* filled skutterudite CaOs4Sb12: G0W0@r2SCAN G0W0 quasiparticle lifetime of electrons 2 eV above the Fermi level 12.1 fs, G0W0 electron inelastic mean free path at 2 eV 2.6 nm, G0W0 electron inelastic mean free path at 5 eV 1.3 nm, inelastic lifetime τ of 2 eV holes in the G0W0 approximation 3.6 fs, hot-hole inelastic mean free path λh at 2 eV from one-shot GW 1.2 nm
* Tb4O4S3 (space group Amm2), gap: own, wavelength: 589, thickness: 500: DFT-r2SCAN (remark: 4f levels left out) computed energy of the absorption threshold above the fundamental gap 0.62 eV, computed Kane energy EP of the lowest direct interband transition 0.00 eV, index of refraction at 589 nm 2.42, birefringence at 589 nm 0.603
* (211)-oriented Fe3Co surface (space group P4/mmm): DFT-r2SCAN electron work function 4.34 eV
* strontium thioaluminate (SrAl2S4) (space group Fddd), (112) face: DFT-r2SCAN E_surf 0.55 J m-2